| crystal | space group | system | functional | remark | result |
|---|---|---|---|---|---|
| VCo9Al2 | P4/mmm | neutral Al vacancy, 48-atom cell | DFT (PBEsol) | doubtful: the cells may be in different spin or electronic states, so their differences needn't come from the stated change | spin polarisation near the Fermi level -54.64 %; net spin moment of the cell 39.25 μB |
| NiAgAl₃ | I4mm | - | SG4 | - | density of states within about 0.4 eV of the Fermi level 0.424 states/eV per atom |
| WRu₂Si | - | slab cut parallel to the (110) plane, roughly 8 angstroms thick, using the ordered phase's crystallographic axes | hybrid DFT (HSE06) | - | density of states within about 0.2 eV of the Fermi level 0.420 states/eV per atom |
| LaPtSb | P6₃/mmc | cadmium-for-antimony substitution, sublattice concentration 1/8 | hybrid DFT (HSE06) | - | theoretical gap between filled and empty levels 0.000 eV |
| Cs₄H₃Br | Pmmm | neutral bromine vacancy, cell size N_atoms = 32 | hybrid DFT (HSE06) | - | theoretical widest gap near the Fermi level 2.195 eV; theoretical gap between filled and empty levels 0.686 eV; net spin moment of the cell 1 μB; largest spin moment on one atom 0.017 μB |
| Ge₃Si₂C | I-4m2 | - | DFT (r2SCAN) | - | lattice constant a 3.696 Å; lattice constant c 15.81 Å; density 4.397 g/cm³; mean distance to the nearest neighbour 2.238 Å; shortest distance between two atoms other than H 2.137 Å |
| YZrN₂ | R-3m | titanium-for-zirconium substitution, sublattice concentration 1/7 | BEEF-vdW | doubtful: it includes the strain energy of another functional's geometry | substitution energy 0.74 eV |
| Sr₂Ag₃ZnAl₄ | C222 | indium-for-silver substitution (4-fold site), sublattice concentration 1/9 | hybrid DFT (HSE06) | - | density of states within about 0.4 eV of the Fermi level 0.381 states/eV per atom |
| SrPdIn₄ (100) surface | P2₁/m | film thickness 8.8 Å | hybrid DFT (HSE06) | - | theoretical band gap 0.00 eV |
| Tc2P3 | C2/m | (100) surface, 15.3 Å film | DFT (r2SCAN) | - | mean distance to the nearest neighbour 2.344 Å; distance between the film's outermost nuclei 13.83 Å; shortest distance between two atoms 2.225 Å |
| Zn₈SSe₇ | P1 | neutral zinc vacancy (site 4 of 6), cell size N_atoms = 32 | r2SCAN+rVV10 | doubtful: the moment doesn't fit the electron count, so bands are partly filled on this k-mesh | theoretical widest gap near the Fermi level 1.990 eV; theoretical gap between filled and empty levels 0.000 eV |
| LiScAuAl | F-43m | - | WC | - | hole mass (harmonic mean over directions) 0.398 m_e |
| SrSnO₃ | Cmcm | lead-for-tin substitution, sublattice concentration 1/6 | DFT (r2SCAN) | - | lattice constant a 3.210 Å; lattice constant b 10.81 Å; lattice constant c 7.745 Å; mean distance from the doped site to its 6 nearest neighbours 2.191 Å; change in volume per atom 1.551 % |
| Y₃CuSnS₇ | P6₃ | bismuth-for-sulfur substitution (site 1 of 3), sublattice concentration 1/14 | MS-PBEl | - | net spin moment of the cell 1 μB; largest spin moment on one atom 0.290 μB |
| BaCaZnBi₂ (100) surface | Cmc2₁ | film thickness 7.1 Å | hybrid DFT (HSE06) | - | ionization energy 3.73 eV |
| MoBiF₆ | R-3 | neutral molybdenum on the bismuth site, cell size N_atoms = 32 | DFT (LDA) | doubtful | net spin moment of the cell 9 μB; largest spin moment on one atom 2.864 μB |